Simulation summary

- wurtzite Al0.75Sc0.25N with Si on 8.33% of the cation sites and C on 8.33% of the anion sites, stress-free, one quasi-random Al32Sc12Si4C4N44 cell: LDA static permittivity perpendicular to c (at fixed strain) 9.86, static permittivity along c (at fixed strain) 13.63
- amorphous SiO2 with 4.1 OH per nm², reaction C2H6ClOSi* + H* → C2H7ClOSi at a full inhibitor layer of dichlorodimethylsilane (bound by SiMe2Cl2 + H* → SiC2H6Cl* + HCl; 2.8 per nm²), 1.45 nm² cell: transition-state theory on HSE06-D3(BJ)//r²SCAN+rVV10 (remark: r2SCAN+rVV10 missed its lab check on layers' densities and losses; one patch of a glass that a learned potential made; the loss may only thin the layer; the slab has a lower form) log10 of the net rate per site in s⁻¹, ignoring competing reactions (150 °C) -10.2, log10 of the net rate per site in s⁻¹, ignoring competing reactions (250 °C) -5.2, log10 of the net rate per site in s⁻¹, ignoring competing reactions (350 °C) -2.2, log10 of the net rate per site in s⁻¹, ignoring competing reactions (450 °C) -0.1
- amorphous HfO2 surface with an OH density of 6.7 nm⁻², reaction [CHO2]* + HfCl4 → Cl* + [CHO2]HfCl3* at a full inhibitor layer of HCOOH (bound by HCOOH + OH* → CHO2* + H2O; 6.7 per nm²), less one molecule per cell,, 1.19 nm² surface unit cell, gas-phase pressure of 10 Pa: transition-state theory on r²SCAN+rVV10 (remark: not checked against measurements; from a constrained structure, not a true saddle; one patch of a glass that a learned potential made; with estimated vibrations) log10 of the prefactor of the reaction from the adsorbed state in s⁻¹ (250 °C) 13.1, log10 of the rate constant of the reaction from the adsorbed state in s⁻¹ (250 °C) 9.8
- monoclinic zirconia, complex formed by a gallium dopant on a zirconium site and an oxygen-site vacancy, charge -1, on the O site with 3 Zr at 2.05 to 2.16 Å, atom: Ga with 3 O at 1.95 to 2.38 Å, part of the defect: r²SCAN ΔSCF (remark: such values missed their lab check, which had only other elements) core-level Ga 2p binding-energy shift (relative to Ga on Zr's site at charge -1) -0.30 eV, initial-state part of the Ga 2p shift (relative to Ga on Zr's site at charge -1) 0.08 eV, final-state (screening) part of the Ga 2p shift (relative to Ga on Zr's site at charge -1) -0.38 eV
- gas-phase reaction In(OtBu)3 + NH3 → In(NH2)(OtBu)2 + tBuOH: transition-state theory on PBE0-D3(BJ) (remark: not checked against measurements; the saddle lies below the separated products; the reactants first form a complex; the barrier from the reactants' complex may be much higher; at the collision or kT/h limit) log10 of the rate per molecule in s⁻¹ under 100 Pa of the co-reactant (200 °C) 7.0
- beta-silicon nitride, silver at an interstitial site, overall spin moment 1 μB when the defect charge is 0, 0 μB when it is -1: HSE06 (remark: such values missed their lab check) relaxation energy (charge 0, from the geometry of charge -1) 1.05 eV, Huang Rhys factor (charge 0, from the geometry of charge -1) 20, effective phonon energy (charge 0, along the 0/-1 configuration coordinate) 45 meV, relaxation energy (charge -1, from the geometry of charge 0) 0.81 eV, Huang Rhys factor (charge -1, from the geometry of charge 0) 16, effective phonon energy (charge -1, along the 0/-1 configuration coordinate) 42 meV
- solution-phase equilibrium [Sr(NH3)(H2O)8]²⁺ ⇌ [Sr(NH3)(OH)(H2O)5]⁺ + H⁺ + 2 H2O (solvent: water): PBE0-D3(BJ)/SMD//B3LYP-D4 with no outer waters and a literature proton hydration energy (remark: the same calculation in ωB97M-V/SMD missed its lab check; the method's mean absolute error on like measurements is 4.1 log units) pKa at 25 °C 15.5
- exchange reaction GeCl4(g) + SiH3N(CH3)2(g) → GeCl3N(CH3)2(g) + SiH3Cl(g): transition-state theory with Eckart tunneling on r²SCAN-D4//ωB97X-D3(BJ) (remark: not checked against measurements; part of the path wasn't followed, so the barrier may be higher) log10 of the rate constant in cm³ molecule⁻¹ s⁻¹ (100 °C, high-pressure limit) -23.8, log10 of the rate constant in cm³ molecule⁻¹ s⁻¹ (200 °C, high-pressure limit) -22.1, log10 of the rate constant in cm³ molecule⁻¹ s⁻¹ (300 °C, high-pressure limit) -21.0, log10 of the rate constant in cm³ molecule⁻¹ s⁻¹ (400 °C, high-pressure limit) -20.2
- w-AlN:In with In at 8.33% of cation sites, uniform switching path through layered-hexagonal, (0001) film, ε_biax = +3%, one quasirandom Al44In4N48 cell: r²SCAN+rVV10 volume per cation site (at the transition state) 19.72 Å³, c/a ratio (at the transition state) 1.348, calculated band gap (at the transition state) 3.35 eV
- amorphous In2O3, H atom (of a hydroxyl; nearest O at 0.980 and 2.02 Å; its O has In at 2.22 Å (which has 4 O), In at 2.28 Å (5 O), In at 2.47 Å (6 O)) at an O vacancy holding two H (charge +2; as one H on metal and a hydroxyl; the missing O was bonded to 4 In; nearest metals In at 2.0 Å, In at 2.1 Å, In at 2.7 Å, In at 2.8 Å and In at 3.8 Å): LAK on r²SCAN geometries (remark: such values missed their lab check, which had only other elements; a learned potential made the glass) quadrupole coupling C_Q of ²H 0.257 MHz, field-gradient asymmetry η 0.06
- first intermediate in the aqueous cleavage of the Si-N bond of Si(NH2)3-NHSiH3 (a cluster model of silicon nitride) by water (helped by ethylenediamine), 3 further explicit waters, etchant at 1 mol/L, associative path; at this point: adduct: B3LYP-D4/C-PCM Si-N distance (bond to the leaving group) 1.752 Å, Si-O distance (new bond) 2.040 Å, angle between the new bond and the bond to the leaving group 84 degrees
- B in bcc Mo (at the Σ7 (321)[-111] STGB), interstitial occupancy, solute areal density of 5.38×10¹⁴ cm⁻²: LAK + Landauer transport (remark: the same calculation in r2SCAN missed its lab check on pure metals' clean boundaries; the solute changed the boundary's structure; may not be converged) specific resistance added to the clean boundary's 0.166 fΩ m², specific resistance 0.967 fΩ m², mean electron reflection probability 52.6 %, Landauer conductance per area 0.5435 ×10¹⁵ S/m²
- gaseous RuCpMe, name: (cyclopentadienyl)(methyl)ruthenium: r²SCAN-D4//ωB97X-D3(BJ) (remark: not checked against measurements; a ground state's spin is unsure) adiabatic electron affinity 0.38 eV, anion vertical detachment energy 0.64 eV
- aqueous conversion of [Sn(NH3)(H2O)5]²⁺ (distorted pentagonal pyramidal, singlet) to [Sn(NH3)(H2O)4]²⁺ (square pyramidal, singlet), water in the balanced reaction taken as liquid: ωB97M-V/SMD//B3LYP-D4 with no outer waters (remark: not checked against measurements) standard Gibbs energy change at 25 °C -3.9 kJ/mol
- gaseous PbBr3, name: lead tribromide: ωB97M-V//ωB97X-D3(BJ) change in the cation's energy on relaxing from the neutral's geometry (the cation is rearranged) -1.22 eV, change in the anion's energy on relaxing from the neutral's geometry -0.56 eV
- a-InGaZnO4 (cooling rate 270 K/ps), O atom (bonded to 2 In, 1 Ga and 1 Zn; 3.64 Å from the defect) (the lower in coupling of 2 such) at interstitial H (charge -1; as a hydroxyl; nearest metals Zn at 2.5 Å, Ga at 2.8 Å, In at 2.9 Å, Zn at 3.0 Å and Ga at 3.1 Å): r2SCAN (remark: such values missed their lab check; a learned potential made the glass; metals trap two of the electrons, and in HSE06 such forms are almost never as stable as charge +1; includes a lasting rearrangement of the glass) quadrupole coupling C_Q of ¹⁷O 2.36 MHz, field-gradient asymmetry η 0.66
- bare RuAl(110), Hf atom (in C11H22HfN3; bonded to 3 N and C, and to Ru and Al of the surface) of reacted HfCp(NMe2)3 (split into C11H22HfN3 (on Al and Ru) and H (on Ru)), coverage 1.00 per nm²: RPBE ΔSCF on r²SCAN+rVV10 geometries (remark: its lab check passed, but had no case like this; its calibration, in a metal, may not carry over; other products may be lower; less sure for a transition metal in a compound) core-level Hf 4f7/2 binding energy (from the Fermi level, calibrated to one measured line) 15.11 eV
- gaseous SnMe4, name: tetramethyltin: PBE0-D3(BJ)//ωB97X-D3(BJ) (remark: not checked against measurements) vertical ionization energy 9.36 eV, adiabatic ionization energy 8.49 eV
- (110)-oriented bcc W/Os2Al3-type Ru2Al3 heterojunction, written bottom/top, 13:3 surface unit cells matched, mismatch strain up to 2%, each crystal twisted by 1° from the previous one (close-packed rows): r²SCAN + Landauer transport (remark: this method missed its lab check on sharp joins of pure metals; an idealized interface) specific resistance 2.89 fΩ m², mean electron reflection probability (incident from the lower W) 72.2 %, mean electron reflection probability (incident from the upper Ru2Al3) 57.0 %, Landauer conductance per area 0.2238 ×10¹⁵ S/m²
- bare Rh(111), N atom (bonded to O, and to 3 Rh of the surface) of intact adsorbed NO, coverage 1.01 per nm²: r²SCAN+rVV10 bond length N-O 1.20 Å, shortest bond length N-Rh (to the surface) 2.00 Å, longest bond length N-Rh (to the surface) 2.01 Å, height above the adsorbate-free surface's top heavy atom 1.3 Å
- aqueous [Hf(CH4N2O)(OH)4(H2O)], octahedral, singlet, ligand bound by 1 carbonyl O; ligand, in any protonation state: urea: B3LYP-D4/C-PCM with no outer waters highest harmonic wavenumber 3856 cm-1
- cubic gallium phosphide, gallium–phosphorus divacancy, charge -1, spin 1/2, about Cs symmetry, nucleus: Ga with 4 P at 2.36 to 2.38 Å, 3.75 Å from the atom with the most spin, mean of 2 alike: r²SCAN on HSE06 geometries (remark: this charge is never the stable one) net spin on the atom (in its Voronoi cell) 0.011 electrons
- BCl3 on amorphous Al2O3 with 7.2 OH/nm², adsorbed as the whole molecule, 0.90 per square nanometre: RPA@PBEsol//r²SCAN+rVV10 (remark: not checked against measurements; one small patch, and a learned potential made the glass; the surface is metastable, as it has a lower form; a bond of the surface opens) adsorption energy (negative if bound) -1.64 eV
- amorphous oxide with a metal composition of In:Ga:Zn = 10:1:1, O atom (neighbours In at 2.08 Å (which has 5 O), In at 2.11 Å (6 O), In at 2.16 Å (6 O)), sample 2, generated by quenching, no defect introduced: r2SCAN (remark: not checked against measurements; a learned potential made the glass) initial-state O 1s binding-energy shift (relative to its element's mean in the defect-free film) -0.67 eV